Calculated properties

Task: estimate the PBEsol on HSE06 geometries result for Cu on Y's site in cubic Y2O3 (space group Ia-3) (charge +1, spin 1/2, on the Y site with 6 O at a mean 2.28 Å, about C1 symmetry, nucleus: Cu with 4 O at 1.86 to 1.91 Å, part of the defect, 3.23 Å from the atom with the most spin) (remark: transition-metal guests' couplings missed their lab check).
Answer: Fermi contact contribution to the ⁶³Cu hyperfine coupling 0.72 MHz and dipolar ⁶³Cu hyperfine coupling A_dip (A∥ = A_iso + 2A_dip) 3.77 MHz